First-principles data

According to HISS, near-interfacial V_O defect containing 2 added F atoms, a-Al2O3 on a-InGaZnO4 (2.0 Å from interface 1 on the amorphous Al2O3 side) (remark: one site in one model; a lower structure may be missing; not checked against measurements) has a reaction energy for defect passivation using F2 molecules as source or sink of atoms, Fermi level at the middle of the amorphous InGaZnO4 band gap (exothermic negative) of -5.82 eV and a passivation reaction energy ΔE (reactants 2 HF, product H2, negative if exothermic), EF at amorphous InGaZnO4 midgap of 0.26 eV.